Simulation summary

N on Si's site with added H near the interface of nitrided SiO2 on Si(001), Si side of interface 1, d = 7.6 Å
functional: HSE06
remark: one site in one model; the passivant doesn't stay bonded at the defect; not checked against measurements
binding energy referenced to interstitial hydrogen 8.6 Å inside the silicon (positive when bound, Fermi level at the silicon valence band edge): 1.16 eV
binding energy E_b vs. H_i located 8.6 Å into the Si (E_F at mid-gap of Si, positive = bound): 2.11 eV
binding energy E_B in the n-type limit (E_F at the Si CBM, reference: H interstitial 8.6 Å into the Si, positive means bound): 1.77 eV